Simulation summary

a-Te88Se7Ge5 | r2SCAN+rVV10 (remark: a learned potential made the glass; this method failed its lab check; its conductivities tend to be low) | thermal conductivity (Allen-Feldman, 100 K) 0.139 W/m·K | thermal conductivity (Allen-Feldman, 150 K) 0.143 W/m·K | thermal conductivity (Allen-Feldman, 200 K) 0.145 W/m·K | thermal conductivity (Allen-Feldman, 250 K) 0.146 W/m·K | thermal conductivity (Allen-Feldman, 400 K) 0.147 W/m·K | thermal conductivity (Allen-Feldman, 500 K) 0.147 W/m·K
a-In2O3-MgO (molar ratio 56.2:43.8) | r2SCAN+rVV10 (remark: a learned potential made the glass; this method failed its lab check; its conductivities tend to be low) | thermal conductivity (Allen-Feldman, 100 K) 0.426 W/m·K | thermal conductivity (Allen-Feldman, 150 K) 0.577 W/m·K | thermal conductivity (Allen-Feldman, 200 K) 0.684 W/m·K | thermal conductivity (Allen-Feldman, 250 K) 0.758 W/m·K | thermal conductivity (Allen-Feldman, 400 K) 0.869 W/m·K | thermal conductivity (Allen-Feldman, 500 K) 0.901 W/m·K
amorphous Si56B25Ge10Li9 oxide | r2SCAN+rVV10 (remark: a learned potential made the glass; this method failed its lab check; its conductivities tend to be low) | thermal conductivity (Allen-Feldman, 600 K) 0.915 W/m·K
a-In0.72Sn0.28O1.64 | r2SCAN+rVV10 (remark: a learned potential made the glass; this method failed its lab check; its conductivities tend to be low) | thermal conductivity (Allen-Feldman, 600 K) 0.922 W/m·K
a-Nb2O5-ZrO2 (molar ratio 43.9:56.1) | r2SCAN+rVV10 (remark: a learned potential made the glass; this method failed its lab check; its conductivities tend to be low) | thermal conductivity (Allen-Feldman, 600 K) 1.03 W/m·K
a-B51C49 (1.772 g/cm3) | r2SCAN+rVV10 (remark: a learned potential made the glass; this method failed its lab check; its conductivities tend to be low) | thermal conductivity (Allen-Feldman, 600 K) 1.93 W/m·K
a-In2O3-HfO2 (molar ratio 60:40) | r2SCAN+rVV10 (remark: a learned potential made the glass; this method failed its lab check; its conductivities tend to be low) | thermal conductivity (Allen-Feldman, 100 K) 0.437 W/m·K | thermal conductivity (Allen-Feldman, 150 K) 0.577 W/m·K | thermal conductivity (Allen-Feldman, 200 K) 0.676 W/m·K | thermal conductivity (Allen-Feldman, 250 K) 0.745 W/m·K | thermal conductivity (Allen-Feldman, 400 K) 0.851 W/m·K | thermal conductivity (Allen-Feldman, 500 K) 0.882 W/m·K
a-Ta2O5-GeO2 (33.3 mol% GeO2, balance Ta2O5) | r2SCAN+rVV10 (remark: a learned potential made the glass; this method failed its lab check; its conductivities tend to be low) | thermal conductivity (Allen-Feldman, 100 K) 0.357 W/m·K | thermal conductivity (Allen-Feldman, 150 K) 0.473 W/m·K | thermal conductivity (Allen-Feldman, 200 K) 0.554 W/m·K | thermal conductivity (Allen-Feldman, 250 K) 0.613 W/m·K | thermal conductivity (Allen-Feldman, 400 K) 0.716 W/m·K | thermal conductivity (Allen-Feldman, 500 K) 0.752 W/m·K